Calculated properties

Formula & Case & Functional & Remark & Ground-state charge state [e] \\
\hline
an extra Pb atom in organosilicate glass (SiCOH) with CH2 as a quarter of its bridges & Fermi level at mid-gap & r2SCAN meta-GGA & not checked against measurements; the glass is a bond-switching model; no lower charge was tried & 0.00 \\